compound  space group  case  theory  remark  electron affinity [eV]  experiment
beta-GaS  P6₃/mmc  2D sheet, 4 layers thick  PBE+D3(BJ)  -  3.9  -
(010) GeSiO₄ surface  Cmmm  thickness t = 15.3 Å  GGA-PBEsol  -  5.4  -
β-GaSe  -  2D sheet, 2 layers thick  r²SCAN+D3(BJ)  -  3.6  GaSe (phase not stated): electron affinity = 3.35 eV
(11-20) InGaNAs surface  R3m  thickness t = 7.4 Å  r²SCAN+D3(BJ)  -  4.5  -
(10-10) 2H-SiC surface  -  hydrogen-terminated film, 10.7 Å thick  HSE06@PBE  -  1.8  -
ScN  -  (001) slab, thickness of about 11 Å, with substitution of the outermost Sc by Al  revPBE  -  4.9  -
(100) NaLiC₂ surface  Imm2  thickness t = 6.1 Å  HSE06@PBE  -  1.4  -
(110) Na₂HF surface  P4/mmm  thickness t = 7.0 Å  GGA-PBEsol  -  0.7  -
(100) In₂Ga₃As₅ surface  I-4m2  thickness t = 8.2 Å  r²SCAN  -  3.9  -
WMoO6  Pm  sheet, 2 layers  HSE06@PBE  doubtful  6.4  -
(11-20) Pb₅SSe₂Te₂ surface  R3m  thickness t = 8.8 Å  PBE0  -  3.2  -
(110) LiAlH₄ surface  P-43m  thickness t = 8.5 Å  GGA-PBEsol  -  3.1  -
W2SSe3  P21/m  sheet, 1 layer  HSE06@PBE  doubtful  3.0  -
(11-20) GaBSb₂ surface  R3m  thickness t = 6.0 Å  r²SCAN  -  4.1  -
(11-20) NaAlSSe surface  R3m  thickness t = 9.0 Å  GGA-PBE  -  2.8  -
SnSe  -  2D sheet  revPBE  -  3.3  -